When Al(CH3)2Cl(ads) on Rh(111) is calculated with rev-vdW-DF2 (remark: some starts fell apart, so it may be short-lived), the nearest-neighbour Al_ads–Rh_surf distance is 2.45 Å, the nearest-neighbour C_ads–Rh_surf distance is 2.18 Å, the adsorbate Al–C bond length is 2.27 Å and the adsorbate Al–Cl bond length is 2.13 Å.
We ran rev-vdW-DF2 on Al(C2H5)3 on the Al/Rh-terminated (110) surface of RhAl and found that its nearest-neighbour Al_ads–Rh_surf distance is 2.57 Å, its shortest bond from adsorbate Al to surface Al is 2.82 Å, its nearest-neighbour C_ads–Rh_surf distance is 2.25 Å, its longest aluminum-carbon bond length in the adsorbate is 2.44 Å and its longest C–C bond in the adsorbed species is 1.54 Å.